First-principles data

compound, space group, method, result
Au₃Sn₂Sb₂, #12, r2SCAN+rVV10, lightness (L*) 88; color coordinate a* 0.00; yellowness (b*) 0.00; CIELAB chroma C* 0.00
CaAg₂Zn₉, #166, r²SCAN, average QTAIM charge of Ca 1.35 e; average QTAIM charge of Ag -0.18 e; average QTAIM charge of Zn -0.11 e
La₃SeS₂, #164, r2SCAN+rVV10, normalized first moment of the occupied S 3p projected density of states about EF -4.69 eV
C₁₄H₁₅N₅O, #2, r2SCAN+rVV10 shifted to the HSE06 gap, "theoretical absorption onset energy minus bandgap 0.04 eV; E_onset (direct absorption, α = 10/μm) 2.24 eV; α at 589 nm (direct transitions only) 0.00 per μm; η_max of an ideal 0.5 μm thick solar cell (direct transitions only) 18.1 %"